* AlBN2 (No. 6), (100) biaxial strain, ε = +3.6%: r2SCAN+rVV10 maximum first-shell bond length around boron 1.364 Å